Computed values

According to HSE06, tetragonal Na2BaSbH (P4/mmm, No. 123) has a calculated smallest direct band-gap energy E_g,dir of 1.25 eV and a bandgap calculated with spin–orbit coupling (SOC) of 0.10 eV.
At the r2SCAN level, BaLa2O4 (Pnma) shows an electronic part of the relative permittivity (ε_el) of 4.22, a lowest optical phonon frequency at Γ of 44 cm^-1, a max. Gamma-point phonon frequency (incl. LO/TO splitting) of 549 cm^-1 and an average frequency of the IR-active modes of 112 cm^-1.
At the r2SCAN level, orthorhombic KBBr4 (Pnna, No. 52) shows a highest Γ-point phonon frequency without LO–TO splitting of 618 cm^-1, a position of the strongest Raman peak between 120 and 400 cm⁻¹ of 238 cm^-1, an absolute Raman efficiency of the dominant line in the 120–400 cm⁻¹ window of 86.3 10⁻⁹ per cm and steradian, a Raman efficiency summed over all non-longitudinal modes between 120 and 400 cm⁻¹ of 160.9 10⁻⁹ per cm and steradian and an area of the dominant Raman band in the 120–400 cm⁻¹ window normalised to the whole-spectrum area of 36 %.
According to r2SCAN, hexagonal Zr3Mo3SiP2 (P-62m, No. 189) has an E_f of -0.96 eV/atom.
According to r2SCAN, tetragonal TaBO4 (I41/amd, No. 141) has a highest Γ-point phonon frequency without LO–TO splitting of 1004 cm^-1, a position of the strongest Raman peak between 120 and 400 cm⁻¹ of 204 cm^-1, an absolute Raman efficiency of the dominant line in the 120–400 cm⁻¹ window of 24.5 10⁻⁹ per cm and steradian, a Raman efficiency summed over all non-longitudinal modes between 120 and 400 cm⁻¹ of 62.9 10⁻⁹ per cm and steradian and an area of the dominant Raman band in the 120–400 cm⁻¹ window normalised to the whole-spectrum area of 4 %.
At the r2SCAN+rVV10 level, rock-salt PbTe (Fm-3m) shows a bulk modulus B of 45 GPa. As measured, PbTe (Fm-3m) has a bulk modulus of 41.1 GPa (single crystal, 303.2 K, from single-crystal elastic constants).
At the r2SCAN, for the best-conducting or the mean polarisation level, tetragonal ThHg6 (P4/mmm, No. 123) shows an energy of the first plasmon for the polarisation of highest conductivity or averaged over polarisations of 8.80 eV.
At the r2SCAN+rVV10 level, cubic Na2PbBi (Fm-3m, No. 225) shows an E_f of -0.28 eV/atom.